Calculated properties

Formula, System, Theory, Remark, s-orbital spin population in the atom's PAW sphere [electrons], p spin population ρp inside the atom's PAW sphere [electrons], Atomic d spin population ρd within the PAW radius [electrons]
non-crystalline InGaZnO4, "Ga atom (neighbours O at 1.85, 1.86 and 1.87 Å; nearest metal Zn at 2.87 Å; 3.91 Å from the defect) with the most spin in its sphere at an O vacancy (charge +1; the missing O was bonded to 2 Ga and 1 Zn; nearest metals Ga at 2.3 Å, Zn at 2.7 Å, Ga at 3.2 Å, Ga at 3.3 Å and Zn at 3.5 Å)", r2SCAN, a learned potential made the glass; this form is never the stable one in HSE06, 0.069, 0.097, 0.006